DFT (LDA) run on NaCl-type tin selenide, Mn-on-Sn substitution, 1/16 substitution finished: calculated gap between filled and empty levels = 0.000 eV